Calculated properties

Q: What does HSE06 on r²SCAN+rVV10 geometries give for silicon and tin co-doped ZrO2, monoclinic P21/c polymorph, 3.12% and 3.12% of cation sites respectively (zero pressure, one Zr30SiSnO64 SQS) (remark: not checked against measurements)?
A: The highest filled level relative to the polar Pca21 phase's (aligned at the anions) is 0.06 eV and the lowest empty level relative to the polar Pca21 phase's (aligned at the anions) is -0.16 eV.

Q: What does HSE06 on r²SCAN+rVV10 geometries give for the P21/c monoclinic phase of HfO2 with Tb dopants at 12.5% of cation sites and charge-neutralizing O vacancies at 3.12% of sites (zero pressure, one Hf28Tb4O62 SQS) (remark: not checked against measurements; 4f levels left out)?
A: The highest filled level relative to the polar Pca21 phase's (aligned at the anions) is -0.01 eV and the lowest empty level relative to the polar Pca21 phase's (aligned at the anions) is -0.09 eV.

Q: What does HSE06 on r²SCAN+rVV10 geometries give for antipolar orthorhombic (Pbca) Hf0.5Zr0.5O2 with La on 6.25% of the cation sites and Cl on 3.12% of the anion sites (stress-free, one quasi-random Hf15Zr15La2O62Cl2 cell) (remark: not checked against measurements)?
A: The highest filled level relative to the polar Pca21 phase's (aligned at the anions) is -0.06 eV and the lowest empty level relative to the polar Pca21 phase's (aligned at the anions) is -0.20 eV.

Q: What does HSE06 on r²SCAN+rVV10 geometries give for antipolar orthorhombic (Pbca) Hf0.5Zr0.5O2 with S on 1.56% of the anion sites (zero pressure, one Hf16Zr16O63S SQS) (remark: not checked against measurements)?
A: The highest filled level relative to the polar Pca21 phase's (aligned at the anions) is -0.05 eV and the lowest empty level relative to the polar Pca21 phase's (aligned at the anions) is -0.13 eV.